1. Si(111) with a full layer of H, one on each top Si atom, etch step Cl2(g) → Cl (on a further Si) + Cl (on its neighbour Si), with the surface's Si-Si and Si-Si and Si-H parted (the first reaction of Cl2 near the Si-Si back bond of (*Si)3SiH), 1.15 nm² cell: transition-state theory on r2SCAN+rVV10 (remark: this method missed its lab check on barriers; another bond may react more easily) log10 of the rate of crossing the barrier in s⁻¹ (from the gas at 1 Torr, per free site, 25 °C) -4.0, log10 of the rate of crossing the barrier in s⁻¹ (from the gas at 1 Torr, per free site, 250 °C) -1.2, log10 of the rate of crossing the barrier in s⁻¹ (from the gas at 1 Torr, per free site, 600 °C) 0.3, log10 of the rate constant of crossing the barrier in s⁻¹ (from the adsorbed state, 25 °C) 2.6, log10 of the rate constant of crossing the barrier in s⁻¹ (from the adsorbed state, 250 °C) 6.7
2. α-cristobalite SiO2(101) with 4.9 single silanols per nm², reaction O-SiMe3* + OH → O-SiMe2(OH)* + Me (ligand's substitution by a radical; following O-H* + SiMe3(NMe2) → O-SiMe3* + HNMe2; the grafted Si is bonded to one O of the surface), 1.63 nm² cell: transition-state theory on r2SCAN+rVV10 (remark: not checked against measurements; a barrierless path may exist; other bonds change too) log10 of the rate of crossing the barrier in s⁻¹ (from the gas at 1 Torr, per free site, 100 °C) 2.9, log10 of the rate of crossing the barrier in s⁻¹ (from the gas at 1 Torr, per free site, 200 °C) 2.8, log10 of the rate of crossing the barrier in s⁻¹ (from the gas at 1 Torr, per free site, 300 °C) 2.8, log10 of the rate of crossing the barrier in s⁻¹ (from the gas at 1 Torr, per free site, 400 °C) 2.8
3. (100) germanium with a 2×1 dimer reconstruction and every dimer atom singly H-terminated, etch step (*Ge)2(*GeH)GeH + MeOH(g) → (*Ge)2(*GeH)Ge(OCH3) + H2(g) (MeOH replacing H), 1.28 nm² cell: transition-state theory on HSE06-D3(BJ)//r2SCAN+rVV10 with a ωB97M-V cluster correction (remark: r2SCAN+rVV10 missed its lab check on barriers) log10 of the rate of crossing the barrier in s⁻¹ (from the gas at 1 Torr, per free site, 25 °C) -23.9, log10 of the rate of crossing the barrier in s⁻¹ (from the gas at 1 Torr, per free site, 250 °C) -12.8, log10 of the rate of crossing the barrier in s⁻¹ (from the gas at 1 Torr, per free site, 600 °C) -6.7, log10 of the rate constant of crossing the barrier in s⁻¹ (from the adsorbed state, 25 °C) -18.6, log10 of the rate constant of crossing the barrier in s⁻¹ (from the adsorbed state, 250 °C) -5.8, log10 of the rate constant of crossing the barrier in s⁻¹ (from the adsorbed state, 600 °C) 1.0
4. (2×1) phase of H-covered Si(001), reaction SnCl4(g) + H* → SnCl3* + HCl(g) (exchange with a surface group; the two bonds swap partners) at a surface Ge atom next to Ge, 2.36 nm² cell: transition-state theory on r2SCAN+rVV10 (remark: not checked against measurements; other bonds change too) log10 of the rate of crossing the barrier in s⁻¹ (from the gas at 1 Torr, per free site, 400 °C) -3.3, log10 of the rate of crossing the barrier in s⁻¹ (from the gas at 1 Torr, per free site, 600 °C) -2.0, log10 of the rate of crossing the barrier in s⁻¹ (from the gas at 1 Torr, per free site, 800 °C) -1.2, log10 of the rate of crossing the barrier in s⁻¹ (from the gas at 1 Torr, per free site, 1000 °C) -0.5, log10 of the rate constant of crossing the barrier in s⁻¹ (from the adsorbed state, 400 °C) 5.5, log10 of the rate constant of crossing the barrier in s⁻¹ (from the adsorbed state, 600 °C) 7.2
5. AlN(10-10) surface without adsorbates, reaction SiH4(g) → SiH3* + H* (dissociative adsorption; SiH3 goes to the N atom and H to the Al atom) at two bonded surface atoms (bare Al and bare N), 1.23 nm² cell: transition-state theory on RPBE//r2SCAN+rVV10 (remark: r2SCAN+rVV10 missed its lab check on barriers) log10 of the rate of crossing the barrier in s⁻¹ (from the gas at 1 Torr, per free site, 1100 °C) 2.3, log10 of the rate of crossing the barrier in s⁻¹ (from the gas at 1 Torr, per free site, 1350 °C) 2.4, log10 of the rate of crossing the barrier in s⁻¹ (from the gas at 1 Torr, per free site, 1600 °C) 2.5
6. fluorine-passivated β-Ga2O3(010) with 11.6 fluorine atoms per nm², ligand transfer F* + SiCl4 → Cl* + SiFCl3, which hands Cl to a top Ga atom (originally bonded to 3 F and 2 O; already with 1 Cl in place of as many F), 1.37 nm² cell: transition-state theory on ωB97M-V//r2SCAN+rVV10 (remark: r2SCAN+rVV10 missed its lab check on barriers; a lower path may exist; the surface is metastable, as it has a lower form) log10 of the rate of crossing the barrier in s⁻¹ (from the gas at 1 Torr, per free site, 150 °C) -8.4, log10 of the rate of crossing the barrier in s⁻¹ (from the gas at 1 Torr, per free site, 250 °C) -6.5, log10 of the rate of crossing the barrier in s⁻¹ (from the gas at 1 Torr, per free site, 350 °C) -5.2, log10 of the rate constant of crossing the barrier in s⁻¹ (from the adsorbed state, 150 °C) -4.4, log10 of the rate constant of crossing the barrier in s⁻¹ (from the adsorbed state, 250 °C) -1.2, log10 of the rate constant of crossing the barrier in s⁻¹ (from the adsorbed state, 350 °C) 1.0